Computed values

formula; symmetry; system; functional; result
Sr4Pd4NiP5; Cmcm; -; PBE; formation enthalpy -0.93 eV atom⁻¹
NiPt3Si4; Pm; +2% biaxial strain in the (100) plane; SevenNet-0 (machine-learned potential); V/N 14.8 A^3/atom